Simulation summary

* a free-standing (101) film of 12 cation layers cut from polar orthorhombic (Pca21) ZrO2, polar axis c, with 1 × (OH⁻ added on the positive face and H⁺ added on the negative face) per 37 Å² cell: LDA on r²SCAN+rVV10 geometries (remark: not checked against measurements) surface energy γ (mean of both faces, relative to the crystal and free H2O at 0 K) 1.31 J/m^2, energy measured from the monoclinic (P21/c) bulk and a reservoir of free H2O at 0 K 292.0 meV per cation, energy of the parent bulk crystal relative to the bulk monoclinic (P21/c) phase 40.1 meV per cation
* unsupported 12-cation-layer (010) slab cleaved from ferroelectric o-HfO2 (Pca21), polar axis: c, adsorbates: none: LDA on r²SCAN+rVV10 geometries (remark: not checked against measurements) surface energy γ (mean of both faces) 2.13 J/m^2, E_rel (reference: bulk monoclinic P21/c) 340.3 meV per cation, energy of the parent bulk crystal relative to the bulk monoclinic (P21/c) phase 48.6 meV per cation, magnitude of the vacuum-level step across the film 0.00 eV